- Zn8Ga4TaSb3N16 in P1: DFT-r2SCAN volume 12.4 Å³ per atom
- La8PdTa6MoO32 in P1: r2SCANh calculated least direct gap 2.65 eV, calculated band gap with spin-orbit coupling 2.55 eV, density 7.43 g/cm³, energy above competing phases 29 meV/atom